{"formula": "CaSnSeO6", "sg": "P312", "xc": "PBEsol", "atomic volume [Å³ per atom]": 13}
{"formula": "CaIn2PbIBr5", "sg": "P1", "xc": "PBEsol", "calculated energy gap [eV]": 2.7}
{"formula": "SrPd2As2", "sg": "No. 139", "xc": "WC", "remark": "doubtful: it includes the strain energy of another functional's geometry", "formation energy [eV atom⁻¹]": -0.8}
{"formula": "wurtzite HgS", "xc": "LDA", "total energy per atom referenced to the zinc-blende (B3) structure [meV per atom]": 2.41}
{"formula": "Y2S3", "sg": "R-3", "xc": "PBEsol", "remark": "without LO-TO splitting", "top zone-centre optical mode [cm-1]": 333}
{"formula": "Pd2ZnAl", "sg": "No. 123", "xc": "r2SCAN", "atomic volume [Å³ per atom]": 14}
{"formula": "ZnZrO3", "sg": "Pnma", "xc": "PBEsol", "average electron effective mass [m0]": 0.42}
{"formula": "Mg3Y4Al", "sg": "No. 123", "xc": "MACE-MPA-0 (machine-learned potential)", "lowest optical phonon frequency at Γ (imaginary shown as negative) [cm-1]": 68.30}